DFT results

crystal & symmetry & system & theory & remark & result \\
\hline
4H-SiC & P6$_{3}$mc, #186 & B–S defect pair (B$_{\mathrm{C}}$–S$_{\mathrm{C}}$), 4H polytype, charge 0, spin 1/2, on the hexagonal site of C and the quasi-cubic site of C, about C1 symmetry, nucleus: Si with 4 C at 1.88 to 1.89 Å, 2.72 Å from the atom with the most spin & DD-PBE0 on HSE06 geometries & probably depends on the cell's size & Voronoi atomic spin population ρ 0.055 electrons \\
baddeleyite-type HfO$_{2}$ & - & Hf-site Lu (Lu$_{\mathrm{Hf}}$), charge +1, spin 1, about C1 symmetry, nucleus: Hf with 7 O at 2.05 to 2.19 Å, 3.84 Å from the atom with the most spin & HSE & a lower, rearranged state exists & Voronoi atomic spin population ρ -0.018 electrons; PAW-sphere s spin population of the atom -0.001 electrons; site-projected net spin of p character (PAW sphere) -0.001 electrons; d-projected spin magnetization within the atom's PAW sphere -0.019 electrons \\